First-principles data

Calculations on the reaction O-H* + Ru(cymene)(chd) → O-Ru(cymene)(chd·H)* (Ru(cymene)(chd) = (1,3-cyclohexadiene)(p-cymene)ruthenium) at a full inhibitor layer of acetic acid (bound by AcOH + OH* → C2H3O2* + H2O; 3.4 per nm²), less one molecule per cell, on amorphous SiO2 surface bearing 4.1 OH groups per nm² (supercell area of 1.45 nm²) with optB88-vdW//r2SCAN+rVV10 (remark: not checked against measurements; an unconfirmed saddle; one patch of a glass that a learned potential made; the slab has a lower form) yield an apparent barrier (transition state vs. separated reactants) of -0.58 eV, a reaction barrier from the adsorbed state of 0.62 eV and an increase in TS energy caused by the inhibitor, relative to the uninhibited surface, each at its best site of 0.40 eV. With rev-vdW-DF2//r2SCAN+rVV10, we obtain for the reaction Hf(OiPr)4 → C12H27HfO4* + H* (by C-H scission; Hf(OiPr)4 = tetraisopropoxohafnium) at a full inhibitor layer of (dimethylamino)trimethylsilane (bound by SiMe3(NMe2) → SiC5H14N* + ½ H2; 2.0 per nm²) on bare W(110) surface (supercell area of 1.48 nm²) (remark: not checked against measurements; an unconfirmed saddle; the inhibitors move aside, over an unknown barrier) an apparent barrier (transition state vs. separated reactants) of 0.66 eV, a reaction barrier from the adsorbed state of 1.38 eV and an increase in TS energy caused by the inhibitor, relative to the uninhibited surface, each at its best site of 3.42 eV. With r2SCAN+rVV10, we obtain for the reaction Hf(OtBu)4 → Hf(OtBu)3* + OtBu* (Hf(OtBu)4 = tetrakis(tert-butoxo)hafnium) at a full inhibitor layer of butanethiol (bound by BuSH → C4H9S* + ½ H2; 5.7 per nm²), less one molecule per cell, on bare Ru(0001) surface (supercell area of 1.57 nm²) (remark: not checked against measurements; from a constrained structure, not a true saddle; the inhibitors move aside, over an unknown barrier) an apparent barrier (transition state vs. separated reactants) of 6.03 eV, a reaction barrier from the adsorbed state of 6.86 eV and an increase in TS energy caused by the inhibitor, relative to the uninhibited surface, each at its best site of 8.47 eV. Calculations on the reaction Si-C + H2 → Si-H + H-C of one molecule with one Si-C bond in amorphous SiOCN with 11% H (modelled as Si40O40N18C10H14) (at one 1.98 Å bond picked for a low transition state, with the attacked Si bonded to 2 O, 1 N and 1 C, and the leaving C to 2 H and 2 Si at angles of 97°, 109° and 140° to the bond) with r2SCAN on r2SCAN+rVV10 geometries (remark: barely checked against measurements; the glass is a bond-switching model; other bonds change too; probably about 0.2 eV too low, to judge by coupled cluster on molecules) yield a transition state energy ETS (referenced to the free gas and pristine glass) of 1.77 eV and an activation energy relative to the molecule's lowest-energy state next to the bond of 1.79 eV. With HSE06-D3(BJ)//r2SCAN+rVV10, we obtain for the reaction [C4H7O2]* + HfCp(NMe2)3 → NMe2* + [C4H7O2]Hf(C5H5)(NMe2)2* (HfCp(NMe2)3 = (cyclopentadienyl)tris(dimethylamido)hafnium) at a full inhibitor layer of butanoic acid (bound by nPrCOOH + OH* → C4H7O2* + H2O; 5.0 per nm²) on amorphous HfO2 surface bearing 6.7 OH groups per nm² (supercell area of 1.19 nm²) (remark: not checked against measurements; from a constrained structure, not a true saddle; one patch of a glass that a learned potential made) an apparent barrier (transition state vs. separated reactants) of 3.54 eV and a reaction barrier from the adsorbed state of 4.32 eV. Calculations on the reaction Ru(tmm)(CO)3 → Ru(tmm)(CO)2* + CO* (Ru(tmm)(CO)3 = tricarbonyl(trimethylenemethane)ruthenium) at a full inhibitor layer of diethyl sulfide (bound by Et2S → C4H9S* + ½ H2; 2.7 per nm²) on bare Cu(111) surface (supercell area of 1.48 nm²) with r2SCAN+rVV10 (remark: not checked against measurements; the inhibitors move aside, over an unknown barrier; the top may be a constrained point on the way into the layer) yield an apparent barrier (transition state vs. separated reactants) of 0.47 eV, a reaction barrier from the adsorbed state of 0.87 eV and an increase in TS energy caused by the inhibitor, relative to the uninhibited surface, each at its best site of 1.23 eV. Calculations on the reaction [O]* + MoCl5 → Cl* + [O]MoCl4* at a full inhibitor layer of pivalic acid (bound by tBuCOOH → C5H9O* + O* + ½ H2; 2.6 per nm²) on bare Mo(110) (1.54 nm² cell) with rev-vdW-DF2//r2SCAN+rVV10 (remark: not checked against measurements; from a constrained structure, not a true saddle; the top may be a constrained point on the way into the layer) yield an apparent barrier (transition state vs. separated reactants) of -0.35 eV. With r2SCAN+rVV10, we obtain for the reaction N-H* + Hf(MeCp)2Me(OMe) → N-Hf(MeCp)2(OMe)* + CH4 (Hf(MeCp)2Me(OMe) = methoxo(methyl)bis(methylcyclopentadienyl)hafnium) at a full inhibitor layer of acetic acid (bound by AcOH + NH2* → C2H3O2* + NH3; 4.3 per nm²) on NH2/NH-terminated amorphous Si3N4 (4.3 NH2/nm², 4.3 NH/nm²) (supercell area of 1.16 nm²) (remark: not checked against measurements; a spectator ligand has slipped on or left its metal; its edge-sharing tetrahedra may be unusually reactive; one patch of a glass that a learned potential made; the slab has a lower form) an apparent barrier (transition state vs. separated reactants) of 1.78 eV, a reaction barrier from the adsorbed state of 2.64 eV, an increase in TS energy caused by the inhibitor, relative to the uninhibited surface, each at its best site of 1.76 eV, a final-state energy with products adsorbed, relative to reactants at infinite separation of 0.56 eV and an overall reaction energy, separated reactants to separated products of -0.32 eV. With rev-vdW-DF2//r2SCAN+rVV10, we obtain for the reaction [C5H9O2]* + MoCl5 → Cl* + [C5H9O2]MoCl4* at a full inhibitor layer of pivalic acid (bound by tBuCOOH → C5H9O2* + ½ H2; 3.9 per nm²), less one molecule per cell, on clean (100) surface of TiN (supercell area of 1.78 nm²) (remark: not checked against measurements; from a constrained structure, not a true saddle) an apparent barrier (transition state vs. separated reactants) of 1.65 eV. Calculations on the reaction O-[C3H9Si]* + Ru(EtCp)2 → O-Ru(EtCp)* + [C3H9Si]EtCp (Ru(EtCp)2 = bis(ethylcyclopentadienyl)ruthenium) at a full inhibitor layer of (dimethylamino)trimethylsilane (bound by SiMe3(NMe2) + H* → SiC3H9* + C2H7N; 2.7 per nm²) on amorphous Al2O3 surface bearing 7.2 OH groups per nm² (supercell area of 1.11 nm²) with ωB97M-V//r2SCAN+rVV10 (remark: not checked against measurements; a higher saddle may lie on the way; from a constrained structure, not a true saddle; one patch of a glass that a learned potential made; the slab has a lower form) yield an apparent barrier (transition state vs. separated reactants) of 3.38 eV and a reaction barrier from the adsorbed state of 4.25 eV. With PBE0-D3(BJ) on r2SCAN+rVV10 geometries, we obtain for the reaction Hf-O + H2O → Hf-OH + H-O of one molecule with one Hf-O bond in amorphous HfSiO4 (at one 1.98 Å bond picked as typical, with the attacked Hf bonded to 6 O, and the leaving O to 1 Si and 1 Hf at an angle of 134° to the bond) (remark: barely checked against measurements; a learned potential made the glass; other bonds change too; probably about 0.2 eV too low, to judge by coupled cluster on molecules; the search is unsure in glasses with a metal; the attacked bond doesn't fully break) a transition state energy ETS (referenced to the free gas and pristine glass) of 0.60 eV.